| crystal | functional | remark | result |
|---|---|---|---|
| amorphous P₅Te₁₃Se₈₂ (at.%) | r2SCAN with HSE06's shift | a learned potential made the glass | index of refraction (n) for 1550 nm light 2.975 |
| Co₇₂B₂₈ glass (at.%) | r²SCAN | a learned potential made the glass | density (d) 8.157 g cm⁻³; average atomic coordination 12.1; avg. bond length 2.365 Å; E_form -0.00339 eV/atom |
| Ti₅₅Al₂₆Cu₁₂La₇ glass (at.%) | r²SCAN | a learned potential made the glass | density (d) 4.771 g cm⁻³; average atomic coordination 12.0; avg. bond length 2.905 Å; E_form -0.101 eV/atom |
| amorphous Sn₆Ge₁₅As₁₃Se₆₆ (at.%) | r2SCAN+rVV10 | a learned potential made the glass | density (d) 4.344 g cm⁻³; Young's modulus (Y) 14.5 GPa; average atomic coordination 2.56; avg. bond length 2.428 Å; E_form -0.155 eV/atom |
| amorphous S₅₀Ga₂₅Si₂₅ | r2SCAN+rVV10 | a learned potential made the glass | density (d) 2.890 g cm⁻³; Young's modulus (Y) 42.7 GPa; average atomic coordination 3.18; avg. bond length 2.291 Å; E_form -0.481 eV/atom |
| amorphous Ta₀.₄Si₀.₃₅Y₀.₂₅O₁.₀₄N₀.₆₉ | a learned potential | - | mass per unit volume 5.861 g cm⁻³; total atomic number density 73.67 atoms/nm³; average cation coordination number 5.215 |
| amorphous Si₅₃N₄₀O₇ (at.%, 2.881 g/cm3) | r2SCAN with HSE06's shift | a learned potential made the glass; this method failed a lab check: refractive index | index of refraction (n) for 633 nm light 2.663 |
| amorphous Hf68Lu22Al10 oxide | r2SCAN+rVV10 | a learned potential made the glass | density (d) 9.241 g cm⁻³; Young's modulus (Y) 148 GPa; average cation coordination number 6.31; avg. bond length 2.122 Å; E_form -3.72 eV/atom |
| Ni₃₈Fe₃₄B₂₈ glass (at.%) | r²SCAN | a learned potential made the glass | density (d) 7.695 g cm⁻³; average atomic coordination 12.1; avg. bond length 2.380 Å; E_form -0.0688 eV/atom |
| amorphous Sb23Ge15Se42Te20 | r2SCAN with HSE06's shift | a learned potential made the glass | index of refraction (n) for 1550 nm light 3.390 |
| amorphous Si72B22Ca6 oxynitride with 67% N | r2SCAN+rVV10 | a learned potential made the glass | density (d) 2.591 g cm⁻³; Young's modulus (Y) 142 GPa; average cation coordination number 3.85; avg. bond length 1.734 Å; E_form -1.58 eV/atom |
| amorphous (SiO₂)₀.₆₉₃(Al₂O₃)₀.₂₂₂(Y₂O₃)₀.₀₈₅ | r2SCAN with HSE06's shift | a learned potential made the glass | computed Tauc gap 6.56 eV; index of refraction (n) for 633 nm light 1.593 |
| amorphous (Al₂O₃)₀.₂₉₉(SiO₂)₀.₃₇₇(CaO)₀.₃₂₅ | r2SCAN with HSE06's shift | a learned potential made the glass | computed Tauc gap 6.04 eV; index of refraction (n) for 633 nm light 1.620 |
| amorphous Al₀.₅Si₀.₅O₁.₅N₀.₁₇ | r²SCAN | a learned potential made the glass | static dielectric constant ε0 6.10 |
| amorphous Si oxynitride with 20% N | r2SCAN+rVV10 | a learned potential made the glass | density (d) 2.509 g cm⁻³; Young's modulus (Y) 105 GPa; average cation coordination number 3.99; avg. bond length 1.652 Å; E_form -2.49 eV/atom |
| amorphous (Ga₂O₃)₀.₁₅₆(ZnO)₀.₃₁₂(GeO₂)₀.₃₀₁(WO₃)₀.₂₃₁ | r2SCAN+rVV10 | a learned potential made the glass | density (d) 5.407 g cm⁻³; Young's modulus (Y) 67.7 GPa; average cation coordination number 4.60; avg. bond length 1.877 Å; E_form -1.90 eV/atom |
| amorphous (Ta₂O₅)₀.₃₃₃(PbO)₀.₄₆₇(TiO₂)₀.₂ | r2SCAN with HSE06's shift | a learned potential made the glass | computed Tauc gap 4.04 eV; index of refraction (n) for 633 nm light 2.208 |
| amorphous La64Si36 oxynitride with 30% N | r²SCAN | a learned potential made the glass | E_form -2.823 eV/atom |
| amorphous (SiO₂)₀.₈₅₇(B₂O₃)₀.₁₄₃ | r²SCAN | a learned potential made the glass | static dielectric constant ε0 3.63 |
| amorphous Ga₅Si₂₀S₇₅ (at.%) | a learned potential | - | mass per unit volume 1.855 g cm⁻³; total atomic number density 33.71 atoms/nm³; average coordination number Z 2.518 |
| amorphous Sb45Ge25Se30 | r2SCAN+rVV10 | a learned potential made the glass | density (d) 5.520 g cm⁻³; Young's modulus (Y) 32.0 GPa; average atomic coordination 3.05; avg. bond length 2.666 Å; E_form -0.00785 eV/atom |
| amorphous (SiO₂)₀.₆₉₃(Al₂O₃)₀.₃₀₇ | r2SCAN+rVV10 | a learned potential made the glass | density (d) 2.539 g cm⁻³; Young's modulus (Y) 82.8 GPa; average cation coordination number 4.16; avg. bond length 1.703 Å; E_form -3.03 eV/atom |
| amorphous Ge₁₁.₅Sb₂₄Se₂₃.₂S₄₁.₃ (at.%) | HSE | a learned potential made the glass | computed band gap Eg excluding band-tail states 2.38 eV |
| amorphous (TiO₂)₀.₇₂₉(La₂O₃)₀.₁₇₆(GeO₂)₀.₀₉₄ | r2SCAN with HSE06's shift | a learned potential made the glass | computed Tauc gap 4.30 eV; index of refraction (n) for 633 nm light 2.189 |
| amorphous Si oxynitride with 26% N | r²SCAN | a learned potential made the glass | static dielectric constant ε0 4.79 |
| amorphous zinc gallium aluminum oxide (Ga/(Zn+Ga+Al) = 0.26, Al/(Zn+Ga+Al) = 0.14) | r2SCAN+rVV10 | a learned potential made the glass | density (d) 5.005 g cm⁻³; Young's modulus (Y) 98.5 GPa; average cation coordination number 4.26; avg. bond length 1.928 Å; E_form -1.94 eV/atom |
| amorphous (ZnO)₀.₆(GeO₂)₀.₂₆(WO₃)₀.₁₄ | r²SCAN | a learned potential made the glass | static dielectric constant ε0 11.7 |
| amorphous (Al₂O₃)₀.₄₀₇(BaO)₀.₅₁₉(B₂O₃)₀.₀₇₄ | r2SCAN with HSE06's shift | a learned potential made the glass | computed Tauc gap 5.22 eV; index of refraction (n) for 633 nm light 1.694 |
| amorphous Sb49S27Se24 | r²SCAN | a learned potential made the glass | static dielectric constant ε0 26.5 |
| amorphous TiO₂–SiO₂ (67 mol% TiO₂, 33 mol% SiO₂) | r²SCAN | a learned potential made the glass | static dielectric constant ε0 14.5 |
| amorphous Si₀.₅B₀.₂₈La₀.₁₇Y₀.₀₅O₀.₈₈N₀.₅₈ | r2SCAN+rVV10 | a learned potential made the glass | density (d) 3.453 g cm⁻³; Young's modulus (Y) 90.7 GPa; average cation coordination number 4.24; avg. bond length 1.913 Å; E_form -2.26 eV/atom |
| amorphous Sb₄₀Se₅₅S₅ (at.%) | r2SCAN+rVV10 | a learned potential made the glass | density (d) 5.111 g cm⁻³; Young's modulus (Y) 18.4 GPa; average atomic coordination 2.50; avg. bond length 2.632 Å; E_form -0.200 eV/atom |